* 6-atom Pd cluster on the bare TaC(100) surface, non-reacted adsorption configuration: RPBE (remark: the same calculation in r2SCAN+rVV10 missed its lab check) energy of the non-flat (heaped or upright) geometry referenced to the flat-lying geometry 0.03 eV
* Si in Fd-3m, cubic, beryllium interstitial at the 30° Shockley partial, Burgers vector 1/6⟨112⟩, line along ⟨110⟩, glide plane (111), core structure: glide set, with its core atoms paired along the line, one defect per 15.4 Å of line: r2SCAN (remark: this method missed its lab check) binding energy to the dislocation (positive = attractive) for a mid-gap Fermi level, charge state 0 at the core and +1 in the bulk 0.90 eV, defect–dislocation interaction energy at defect charge q = +2, with attraction counted as positive 0.47 eV, defect–dislocation interaction energy at defect charge q = +1, with attraction counted as positive 0.58 eV, defect–dislocation interaction energy at defect charge q = 0, with attraction counted as positive 1.06 eV